DFT results

DFT-LDA run on SiO₂ (space group No. 152), under biaxial strain of +2.4% in the (0001) plane finished: energy relative to the unstrained cell = 2.663 meV/atom, mean in-plane stress, positive in tension = 1.781 GPa
DFT (PBE) run on Ru₁₁Mo intermetallic (space group No. 25), +1% strain applied along the [100] axis finished: volume = 14.0 Å³/atom
PBE+U run on Fe5Zn3Cr4O16 (space group C222) finished: magnetic moment = 0.14 μB/atom
mBJ run on LaCuOSe (space group P4/nmm), -2% biaxial strain in the (001) plane finished: theoretical band gap = 1.85 eV [measured: unstrained LaCuOSe (ZrCuSiAs type, P4/nmm): band gap 2.8 eV]
r2SCAN meta-GGA run on PbIn2O4 (space group Ama2) finished: theoretical band gap = 2.88 eV
PET-OMat-S+D3(BJ) (machine-learned potential) run on InB₃N₃P (space group No. 25) (remark: without LO-TO splitting) finished: highest zone-center phonon = 1456 cm-1
DFT (PBEsol) run on YB₆ (yttrium boride) (space group No. 221), with the lattice vectors of LaB₆ finished: mean distance to the nearest neighbour = 1.845 Å, mean distance from the Y site to its 24 nearest neighbours = 3.035 Å
optB88-vdW run on In4TeSeS2 (space group P3m1) (remark: doubtful: it includes the strain energy of another functional's geometry) finished: formation energy = -0.52 eV/atom
rVV10 run on MoSnS₃Se (space group No. 156) finished: formation energy = -0.42 eV/atom
revPBE run on SrCaPt₃O₈ (strontium calcium platinum oxide) (space group No. 160) finished: hole mass (harmonic mean over directions) = 2.538 m_e
DFT (PBE) run on ScSn₃Si₄ (scandium tin silicide) (space group No. 221), under biaxial strain of -1.5% in the (001) plane finished: density of states within about 0.2 eV of the Fermi level = 0.598 states/eV per atom, energy relative to the unstrained cell = 5.556 meV/atom, mean in-plane stress, positive in tension = -2.696 GPa
r2SCAN meta-GGA run on BaSrHgAs₂ (barium strontium mercury arsenide) (space group No. 156) (remark: doubtful: it includes the strain energy of another functional's geometry) finished: formation energy = -0.94 eV/atom
DFT (PBEsol) run on Li₂TaNbO₆ (lithium tantalum niobium oxide) (space group No. 146), under biaxial strain of +1% in the (0001) plane finished: strain normal to the (0001) plane = -0.582 %
revTPSS run on WAl₂ intermetallic (space group No. 225) finished: density of states within about 0.2 eV of the Fermi level = 1.125 states/eV per atom, mean Fermi velocity = 3.850 10⁵ m/s
DFT (PBEsol) run on Si₅C₃Ge₂ (space group No. 160), under biaxial strain of -0.5% in the (0001) plane finished: density of states within about 0.2 eV of the Fermi level = 0.239 states/eV per atom
PBE+D3(BJ) run on Ga₄In₄S₃Se₅ (space group No. 156) finished: hole mass (harmonic mean over directions) = 0.252 m_e